Calculated properties

With transition-state theory on HSE06-D3(BJ)//r2SCAN+rVV10 with a CCSD(T) cluster correction, we obtain for the reaction SnCl2(g) + H* → SnHCl2* (insertion in a surface bond) at a surface Ge atom on H/Ge(001)-(2×1) (2.56 nm² cell) (remark: not checked against measurements; a lower path may exist) a log10 of the rate in s⁻¹ per unoccupied site for gas-phase reactant at 1 Torr crossing the barrier at 300 °C of -5.8, a log10 of the rate in s⁻¹ per unoccupied site for gas-phase reactant at 1 Torr crossing the barrier at 400 °C of -4.7, a log10 of the rate in s⁻¹ per unoccupied site for gas-phase reactant at 1 Torr crossing the barrier at 500 °C of -3.9, a log10 of the rate constant in s⁻¹ from the adsorbed state at 300 °C of -0.8, a log10 of the rate constant in s⁻¹ from the adsorbed state at 400 °C of 1.3 and a log10 of the rate constant in s⁻¹ from the adsorbed state at 500 °C of 2.8.

Calculations on an O atom (bonded to 1 Si at 1.66 Å and 1 Ta at 1.92 Å with an angle of 141°; 2.7 Å from the defect's centre; 2.2 Å into the amorphous SiO2 from the electrode's outer plane) at interstitial N (2.0 Å into the amorphous SiO2 from the electrode's outer plane) in a stack of TaN(001)/a-SiO2/TaN(001) MIM structure with 4.0 added oxygen atoms per nm² with PBEsol ΔSCF on r2SCAN geometries (remark: atoms' shifts narrowly missed their lab check; one small model of the interface; atoms move off their sites) yield an EB(O 1s, with defect) − EB(O 1s, same atom without defect) of -1.69 eV, an O 1s initial-state shift referenced to the same atom without the defect of -0.52 eV and a final-state component of the O 1s CLS vs. the same atom in the defect-free cell of -1.17 eV.

Calculations on the ligand transfer F* + CH3COCl → Cl* + CH3COF, which hands Cl to a top Al atom (originally bonded to 3 O and 3 F) on fluorinated α-Al2O3(0001) with 15.3 F/nm² (1.37 nm² cell) with r2SCAN+rVV10 (remark: this method missed its lab check on barriers; a higher saddle may lie on the way; a surface atom is also pulled from its site; the products lie above the transition state; the saddle covers only part of the step) yield an activation energy from the adsorbed state of 1.71 eV and a ΔETS (relative to the separated reactants) of 1.42 eV.

With r2SCAN, we obtain for a Ni_i center in vanadium aluminium carbide (V2AlC) in P6_3/mmc (remark: not checked against measurements) a heat of solution of Ni from bulk nickel of 1.45 eV.

With r2SCAN, we obtain for an O atom (bonded to 3 In; 3.82 Å from the defect) at an O vacancy (charge 0; the missing O was bonded to 1 In and 2 Ga; nearest metals In at 1.6 Å, Ga at 1.7 Å, Ga at 2.2 Å, Zn at 3.4 Å and Zn at 3.5 Å) in amorphous 2:1:1 indium-gallium-zinc oxide (remark: such values missed their lab check; a learned potential made the glass) a ¹⁷O quadrupole coupling constant (C_Q) of 4.39 MHz and a quadrupolar asymmetry parameter ηQ of 0.51.

With HSE06 on r2SCAN geometries, we obtain for a Zn atom (bonded to 4 O; to 5 O without the defect; 2.04 Å from the defect) at an O vacancy with one H 3.9 Å away (charge -1; as H on metal; the missing O was bonded to 1 Ga and 3 Zn; the metals nearest to the vacant site are Zn at 1.5 Å, Zn at 1.6 Å, Zn at 1.8 Å, Zn at 2.0 Å and Zn at 3.3 Å) in amorphous gallium-zinc oxide (1:2 Ga:Zn) (remark: such values missed their lab check; a learned potential made the glass; metals trap two of the electrons, and in HSE06 such forms are almost never as stable as charge +1) a nuclear quadrupole coupling constant C_Q of ⁶⁷Zn of 16.5 MHz.

With r2SCAN+rVV10 on rescaled PBEsol geometries, we obtain for the step running along the [1-12] direction on the (110) facet of elemental rhodium (Rh) in Fm-3m (unreconstructed, one layer high, from the vicinal (7 5 -1) surface with terraces 6.5 Å wide) (remark: this method missed its lab check; run without spin, though a magnetic state lies lower) an E_step per period along the step of 298 meV and a ledge energy per unit length of 64.1 meV/Å.

With PBEsol on rescaled r2SCAN geometries, we obtain for decohesion at a (111) layer of aluminum atoms substituting for copper in copper (Cu) in Fm-3m (2.01 Al per nm² or 1 per 9 primitive cells of the plane, neutral cell, cut between atomic planes 2.06 Å apart) (remark: not checked against measurements) a rigid ΔW_sep per Al atom (doped minus pure crystal) of -0.17 eV, a maximum traction under rigid separation (estimated at the r2SCAN peak-traction opening) of 23.3 GPa and an estimated change in peak cohesive stress (σ_max − σ_max,pure)/σ_max,pure at the r2SCAN peak-traction opening of -1.7 %.

Calculations on adsorbed Pt(PF3)4 on Pt(111) with optB88-vdW//rev-vdW-DF2 (remark: the same calculation in rev-vdW-DF2 missed its lab check on binding energies) yield a ΔG_ads (harmonic approximation, 200 °C, 10 Pa) of 0.56 eV, a ΔG_ads (harmonic approximation, 300 °C, 10 Pa) of 0.83 eV and a ΔG_ads (harmonic approximation, 400 °C, 10 Pa) of 1.09 eV.

With r2SCAN, we obtain for polar orthorhombic ZrO2 (space group 29) with cation-site Nd at 6.25% and compensating O vacancies on 1.56% of the O sublattice ((001) film at -2% biaxial strain, one quasi-random Zr30Nd2O63 cell, single domain, axis 1 the long one and 3 along the polarization as counted from fluorite) (remark: not checked against measurements) a d33,f along the film normal of -2.60 pm/V.

With r2SCAN, we obtain for an O atom (bonded to 1 In and 2 Zn; to 2 In and 2 Zn without the defect; 2.69 Å from the defect) at an O vacancy (charge +2; the missing O was bonded to 4 Zn; nearest metals Zn at 2.0 Å, Zn at 2.1 Å, Zn at 2.1 Å, Zn at 2.3 Å and Ga at 3.3 Å) in amorphous 5:1:6 indium-gallium-zinc oxide (remark: not checked against measurements; a learned potential made the glass; without the cell's charged background, about 0.2 eV higher per unit of positive charge; with the core hole its sign may differ) an initial-state ΔBE(O 1s) vs. the O mean in the defect-free film of 0.07 eV and an initial-state chemical shift of the O 1s XPS binding energy from the same atom's defect-free value of -0.20 eV.

With HSE06, we obtain for Ga at the As site near the cation-terminated In0.5Ga0.5As(001) interface with Al2O3 on top (5.0 Å into the In0.5Ga0.5As from interface 1, the upper cation-terminated (001) face of In0.5Ga0.5As against Al2O3, at a site bonded to 2 Ga + 2 In) (remark: one site in one model) a M_tot (spin) for charge state -2 of 0.00 μ_B, a shortest bond distance from the Ga atom, to a neighboring Ga, charge state -2 of 2.394 angstrom and a partial charge of the gallium atom from intrinsic atomic orbitals, charge state -2 of -0.46 e.

With HSE06, we obtain for a nearest-neighbor Ca_Y–N_O pair in cubic yttrium sesquioxide (charge +1, spin 1/2, on the Y site with 6 O at a mean 2.28 Å, about C1 symmetry, nucleus: O with 4 Y at 2.22 to 2.35 Å, 3.01 Å from the atom with the most spin) a Fermi contact hyperfine coupling a_iso of ¹⁷O of -1.89 MHz, an anisotropic ¹⁷O hyperfine coupling constant b (A∥ = a + 2b) of -1.35 MHz, a net unpaired spin inside the atomic Voronoi polyhedron of 0.007 electrons and a p-projected spin magnetization within the atom's PAW sphere of 0.005 electrons.

With r2SCAN+rVV10, we obtain for the reaction Sn-O + H2O → Sn-OH + H-O of one molecule with one Sn-O bond in amorphous SnO2 (at one 1.93 Å bond picked for a low transition state, with the attacked Sn bonded to 5 O, and the leaving O to 2 Sn at an angle of 128° to the bond) (remark: a learned potential made the glass) a ZPE correction to the energy of the reactant complex (relative to the isolated molecule and pristine glass) of 0.08 eV.

With r2SCAN+rVV10, we obtain for monoclinic (P21/c) ZrO2 where Al occupies 3.12% of the cation sites and H occupies 1.56% of the anion sites (stress-free, one quasi-random Zr31AlO63H cell) an average Born effective charge of Al of 3.40 e, an average Born effective charge of Zr of 5.27 e, an average Born effective charge of O of -2.63 e and an average Born effective charge of H of -0.91 e.

With r2SCAN+rVV10//rev-vdW-DF2, we obtain for the surface reaction CH3CNCH2_ads → CH3CNCH_ads + H_ads on CoSi2(110), Co/Si termination (remark: the same calculation in rev-vdW-DF2 missed its lab check) an energy barrier for the surface reaction from the adsorbed initial state of 0.89 eV.